Computed values

| compound | space group | case | theory | minimum optical phonon frequency ω_min at the Γ point (imaginary modes negative) [cm⁻¹] |
|---|---|---|---|---|
| Pt2Ge | I4/mmm, tetragonal | - | PBEsol | 107.9 |
| ordered ZnYCuAs1.5P0.5 | Cm, monoclinic | +1% isotropic strain within the (001) plane | PBEsol | 62.65 |
| H2HgNCl | Pmma, orthorhombic | uniaxial [010] strain of +1%, laterally clamped | rVV10 | 41.63 |
| rhombohedral alite (tricalcium silicate) | - | -3.6% isotropic strain within the (10-10) plane | rigid-ion Morse (force field) | -84.86 |